When the (112̄0) Sn₂GeSeTe₂ surface (P3m1) (6.4 Å film) is calculated with PBEsol, the avg. NN distance r_NN is 2.715 Å, the slab thickness d between the centres of the outermost atoms is 4.334 Å and the closest atom–atom distance is 2.561 Å.

When the (010) surface of WGeSi (Cmcm) (16.1 Å film) is calculated with PBE, the avg. NN distance r_NN is 2.617 Å, the slab thickness d between the centres of the outermost atoms is 15.35 Å and the closest atom–atom distance is 2.486 Å.

When the (110) rock-salt HfC surface (Fm3̄m) (13.0 Å film) is calculated with PBEsol, the avg. NN distance r_NN is 2.239 Å, the slab thickness d between the centres of the outermost atoms is 11.27 Å and the closest atom–atom distance is 2.161 Å.

We ran PBEsol on the (111) surface of L12 ScIr3 (Pm-3m) (4.5 Å film) and found that its avg. NN distance r_NN is 2.645 Å, its slab thickness d between the centres of the outermost atoms is 2.720 Å and its closest atom–atom distance is 2.600 Å.

We ran r2SCAN on the (111) surface of cubic K2PtBr6 (Fm-3m) (11.5 Å film) and found that its avg. NN distance r_NN is 2.713 Å, its slab thickness d between the centres of the outermost atoms is 8.852 Å and its closest atom–atom distance is 2.483 Å.

We ran PBE+D3(BJ) on a freestanding sheet of NiSe (P4/nmm) (1 layer) (remark: doubtful) and found that its avg. NN distance r_NN is 2.332 Å, its thickness between the outermost atoms is 2.697 Å and its length of lattice vector a is 3.806 Å.

We ran PBE on the (001) Au₂Pd surface (I4/mmm) (6.0 Å film) and found that its avg. NN distance r_NN is 2.827 Å, its slab thickness d between the centres of the outermost atoms is 3.838 Å and its closest atom–atom distance is 2.827 Å.

We ran PBEsol on the (100) orthorhombic MgGeN₂ surface (Pna2₁) (8.2 Å film) and found that its avg. NN distance r_NN is 1.850 Å, its slab thickness d between the centres of the outermost atoms is 6.613 Å and its closest atom–atom distance is 1.756 Å.